## ScInN₂ (R3̄m)
r2SCAN results
effective mass of electrons: 0.73 m_e

## Mn₃SSe₂ (C2/m), (010) in-plane biaxial strain of +4.5%, no out-of-plane cell relaxation
PBE results
highest spin moment of any atom: 4.194 μ_B